First-principles data

compound; symmetry; system; method; remark; ΔHf [eV per atom]; experiment
F6 Li1 Mg2 Na1; Amm2; -; r2SCAN; -; -3.5; -
As1 O5 Ta1; P4/nmm; -; LDA; -; -2.3; -
tantalum monoarsenide; I41md; -; PBE; doubtful: it includes the strain energy of another functional's geometry; -0.5; -
1T-Nb2CS2; P-3m1; sheet, 1 layer; PBE+D3(BJ); -; -1.0; -
AlBN2; P3m1; -; PBE; -; -0.9; -
Cd3 Hg1 S3 Se1; P3m1; -; r2SCAN+D4; doubtful: it includes the strain energy of another functional's geometry; -0.7; -
Ge2 S3 Sc2 Se2; P3m1; -; PET-OMat-S (machine-learned potential); doubtful: it includes the strain energy of another functional's geometry; -1.0; -
In4SbAs3; Cm; -; r2SCAN; -; -0.3; -
Al3 Co1 Ir1 Ni1; P4mm; -; PET-OMat-S (machine-learned potential); -; -0.7; -
S4 Ta2 Zn1; P-3m1; sheet, 1L; LDA; doubtful: it includes the strain energy of another functional's geometry; -1.0; -
Bi1 Sb3 Se5 Te1; -; sheet; PBEsol; -; -0.2; -
wurtzite cadmium(II) telluride; P63mc; -; SevenNet-l3i5 (machine-learned potential); -; -0.5; CdTe (F-43m): formation enthalpy -92.5 kJ/mol (single crystal, 298 K)
Ag1 Cd1 Li2; F-43m; -; PBEsol; -; -0.2; -
Nb2VC3; Immm; -; r2SCAN; doubtful: it includes the strain energy of another functional's geometry; -0.6; -
Ta5NbO15; P1; -; PBE; doubtful: it includes the strain energy of another functional's geometry; -2.8; -
Mo1 Pt1 S3 Se1; Pm; -; SevenNet-l3i5 (machine-learned potential); doubtful: it includes the strain energy of another functional's geometry; -0.4; -
Cd1 Cl4 Zn1; C2/m; sheet, 1L; MACE-MPA-0+D3(BJ) (machine-learned potential); -; -1.2; -
boron thiophosphate; I-4; -; PBEsol; -; -0.3; -
NbWS4; Pm; sheet, 1 layer; PBE+D3(BJ); -; -1.0; -
B3 In1 N4; P-43m; -; PBE; doubtful: it includes the strain energy of another functional's geometry; -0.1; -
MnFeNi2; P4mm; -; PBE; -; 0.0; -
Li2La2In11Ga; Fmm2; -; r2SCAN; -; -0.4; -
Ca1 Mg1 O8 Rh4; F-43m; -; LDA; -; -1.6; -
rock-salt scandium(III) nitride; Fm-3m; -; PET-MAD-S 1.6+D3(BJ) (machine-learned potential); -; -2.3; formation enthalpy -284.5 kJ/mol (single crystal, 298 K)
Na2CdPb; F-43m; -; r2SCAN+SOC; doubtful: it includes the strain energy of another functional's geometry; -0.2; -
high-temperature clinoenstatite (magnesium metasilicate); C2/c; -; PBE+D3; doubtful: it includes the strain energy of another functional's geometry; -2.8; MgSiO3 (enstatite (α1), Pbca): formation enthalpy -1550 kJ/mol (298 K)
LT-TiPtGe; -; -; optB88-vdW; doubtful: it includes the strain energy of another functional's geometry; -0.8; -
Hf3 S8 Zr1; P-3m1; sheet, 1L; revPBE; doubtful: it includes the strain energy of another functional's geometry; -1.5; -
Ga3 In1 S6; R3; -; PET-OMat-S (machine-learned potential); -; -0.5; -
MgCr2Se4; Fd-3m; -; MACE-MPA-0 (machine-learned potential); -; -0.7; -
Bi1 Ge2 Sb3 Se4 Te4; Cm; -; PET-OMat-S (machine-learned potential); -; -0.1; -
As1 I1 Ni2; P-6m2; -; PBEsol; doubtful: it includes the strain energy of another functional's geometry; -0.1; -